formula; space group; system; functional; remark; result
ZrSi6C4Ge3; R3m; -; MACE-MPA-0 (machine-learned potential); without LO-TO splitting; ω_max(Γ) 803 cm^-1
NaInB2C2; P-3m1; -; DFT (PBE); doubtful: it includes the strain energy of another functional's geometry; formation energy per atom 0.21 eV/atom
ordered TiReS0.5Se3.5; P3m1; -; DFT-LDA; -; average DOS within approximately ±0.4 eV of the Fermi level 0.668 states/eV per atom
WReS3Se; P3m1; -; DFT-LDA; -; "average DOS within approximately ±0.2 eV of the Fermi level 0.594 states/eV per atom; maximum local spin moment 0.002 μ_B"
ordered WReS0.5Se3.5; Pm; +1.2% uniaxial strain parallel to [100]; rVV10; -; mean atomic volume 21.0 Å3/atom
Hg2FI; I4mm; -; DFT (PBEsol); -; "lowest zone-center optical phonon frequency (negative if imaginary) -38.88 cm^-1; direction-averaged optical dielectric constant 5.997; direction-averaged n(0) 2.449; birefringence (ne − no) 0.515"
Cs3NbAl2Si3; P-62m; -; DFT (PBEsol); doubtful: it includes the strain energy of another functional's geometry; formation energy per atom 0.32 eV/atom
InS; -; 2D sheet, uniaxial ε = +3% along the shortest lattice translation; r2SCAN+D3(BJ); -; theoretical minimum direct energy gap 2.272 eV
TlInSb2; P4/mmm; -; DFT (PBEsol); -; "average DOS within approximately ±0.2 eV of the Fermi level 0.480 states/eV per atom; Fermi velocity averaged over the Fermi surface 8.390 10⁵ m/s"
ordered Sr0.5Ca0.5Ag2O2; C2; -; DFT (PBE); -; average distance from the Ca site to its 4 nearest neighbors 2.273 Å
ordered W0.5Mo0.5SSe; P-6m2; -; r2SCAN+D3(BJ); doubtful; direction-averaged optical dielectric constant 12.10
WTeO6; I4/m; -; PET-OMat-S (machine-learned potential); -; frequency of the highest optical mode at Γ in the computed cell 957.2 cm^-1